Simulation summary

According to r2SCAN on HSE06 geometries, B on Si's site next to Mg on Si's site in 4H-SiC in P63mc (4H polytype, charge +1, spin 1, on the quasi-cubic site of Si and the quasi-cubic site of Si, about C1 symmetry, nucleus: B with 4 C at 1.62 to 1.82 Å, part of the defect, 3.62 Å from the atom with the most spin) has a CQ(¹¹B) of 2.04 MHz and a net unpaired spin inside the atomic Voronoi polyhedron of 0.001 electrons. At the HSE06 hybrid DFT level, boron replacing gallium adjacent to beryllium replacing gallium in GaN (charge 0, spin 1/2, about Cs symmetry, nucleus: B with 4 N at 1.60 to 1.67 Å, part of the defect, 1.6 Å from the atom with the most spin) shows a CQ(¹¹B) of 0.29 MHz, a quadrupolar asymmetry parameter ηQ of 0.30, a net unpaired spin inside the atomic Voronoi polyhedron of -0.013 electrons, a s-orbital spin population in the atom's PAW sphere of -0.005 electrons and an atomic p spin population ρp (PAW sphere) of -0.015 electrons. According to r2SCAN on HSE06 geometries, magnesium replacing boron adjacent to magnesium replacing boron in c-BN (charge 0, spin 1, about C2v symmetry, nucleus: B with 4 N at 1.47 to 1.59 Å, 1.47 Å from the atom with the most spin, mean of 2 alike) (remark: probably depends on the cell's size; the sign means little, as η is near 1) has a CQ(¹¹B) of 0.52 MHz.